First-principles data

When molybdenum replacing tantalum in a sheet of PtTa₂Se₆ (1-in-6 replacement) is calculated with r2SCAN+SOC, the DOS within ~0.4 eV of EF is 0.198 states/eV per atom. When the (100) face of YbCr₂Si₂ (I4/mmm) (5.6 Å slab) is calculated with r2SCAN (remark: doubtful), the workfunction is 3.98 eV. We ran LDA on Ir₃Rh₃Al₈ (Pm) (remark: doubtful: it includes the strain energy of another functional's geometry) and found that its enthalpy of mixing ΔH_mix from the R-3m end members Ir₃Al₄ and Rh₃Al₄ is 10.87 meV/atom. When the (100) face of Co₆Pd (I4/mmm) (5.1 Å slab) is calculated with r2SCAN+rVV10, the largest atomic spin magnetic moment is 2.115 Bohr magnetons. We ran r2SCAN on Ti₂TaW₂Mo₄ (C2/m) and found that its V/N is 16.0 Å3/atom. We ran HSE06 on a (110) film of Ti4CuZn (about 10 Å thick) and found that its DOS within ~0.2 eV of EF is 0.730 states/eV per atom. We ran r2SCAN on the (010) face of LaCrSe₃ (Pnma) (7.9 Å slab) (remark: doubtful: it includes the strain energy of another functional's geometry) and found that its specific surface energy is 0.79 J/m2. We ran r2SCAN-L on TaNb₂ (Cmmm) (remark: doubtful: it includes the strain energy of another functional's geometry) and found that its E_form is 0.00 eV/atom. We ran HSE06 on a neutral tellurium interstitial in ordered ZnSe₀.₇₅Te₀.₂₅ (I-42m) (32-atom supercell) and found that its calculated widest DOS gap near the Fermi level EF is 1.821 eV and its calculated HOMO-LUMO gap is 1.821 eV. When aluminum replacing mercury (site 2 of 2) in Hg₂SiS₄ (I-4) (1-in-10 replacement) is calculated with r2SCAN+D4, the calculated widest DOS gap near the Fermi level EF is 1.661 eV and the calculated HOMO-LUMO gap is 0.000 eV. We ran r2SCAN on the (10-10) surface of MgYPd4Sn2 (R-3m) (4.0 Å film) and found that its workfunction is 3.51 eV. When the (11-20) face of SrAg₂Zn (R3m) (9.1 Å slab) is calculated with PBEsol, the specific surface energy is 0.82 J/m2. We ran PBEsol on ordered NbAs₀.₅P₀.₅ (C2) and found that its Hill shear modulus is 109.1 GPa, its isotropic Young's modulus in the Voigt–Reuss–Hill (VRH) scheme is 274.6 GPa and its Poisson's ratio (Voigt–Reuss–Hill average) is 0.259. We ran PBEsol on Mg₃SeTe₂ (Cc) and found that its me* is 0.17 m0. When the (100) face of BaPd₂Sn₂ (P4/nmm) (7.1 Å slab) is calculated with HISS+SOC, the calculated VBM–CBM gap is 0.00 eV. We ran r2SCAN+SOC on the (100) face of HfTi₂C₃ (I4/mmm) (9.4 Å slab) and found that its DOS within ~0.2 eV of EF is 0.295 states/eV per atom.